{"formula": "cleavage of hydrogen from surface-bound CH2C(CH)CH2, with CH2C(C)CH2 and H both staying adsorbed, on tetragonal MoSi2(112) terminated by silicon", "xc": "RPBE//rev-vdW-DF2", "remark": "not checked against measurements", "reaction energy (each species adsorbed separately) [eV]": -0.22}
{"formula": "F at the Σ9 (221)[1-10] symmetric tilt grain boundary in fcc Ir", "case": "one solute atom per 0.89 nm²", "xc": "r2SCAN", "remark": "only its sign was checked against measurements", "Rice-Wang change in the work of separation per solute atom (negative if embrittling) (solute at its most stable site on either fracture surface) [eV]": -3.12, "change in the work of separation per area (solute at its most stable site on either fracture surface) [J/m²]": -0.56}
{"formula": "gaseous ZnEt(NCO)", "case": "name: ethyl(isocyanato)zinc", "xc": "ωB97M-V//ωB97X-D3(BJ)", "remark": "not checked against measurements", "vertical ionization energy [eV]": 10.48, "adiabatic ionization energy [eV]": 9.64, "adiabatic electron affinity [eV]": 0.26, "anion vertical detachment energy [eV]": 1.32}
{"formula": "gas-phase ligand-exchange reaction SiBr4 + Al(CH3)2Cl → SiBr3Cl + Al(CH3)2Br", "xc": "PBE0-D3(BJ)//ωB97X-D3(BJ)", "remark": "not checked against measurements", "activation enthalpy at 298 K (from separated reactants, singlet path) [kJ/mol]": 49.7}